DFT results

With r²SCAN, we obtain for Al on Si's site with added H near the interface of SiO2 on the polar faces of 4H-SiC (0.6 Å into the 4H-SiC from interface 1, the Si face, (0001), of 4H-SiC against SiO2) (remark: one site in one model; its depth differs with its charge; not checked against measurements) a dissociation energy for release of a free H atom, defect charge q = 0 in both initial and final states of 3.61 eV, an E_b(H) (free-atom reference, E_F = E_V of 4H-SiC, positive if bound) of 3.61 eV, an energy released on binding a free H atom with the Fermi level in the middle of the 4H-SiC band gap of 2.42 eV and an energy gain on capture of a neutral H atom from vacuum (Fermi level at the 4H-SiC conduction-band minimum, positive if exothermic) of 1.12 eV.